polar orthorhombic (Pca21) ZrO2 with Al on 12.5% of the cation sites and compensating vacancies on 3.12% of the O sites, with the dopants filling adjacent cation planes in turn, normal to the polar phase's a axis, stress-free, Zr28Al4O62 cell, uniform polarization reversal through the tetragonal structure
functional: r2SCAN+rVV10
remark: not checked against measurements; the polar phase is strongly distorted; the reversed state isn't stable
energy barrier to the tetragonal phase: 0.7 meV per formula unit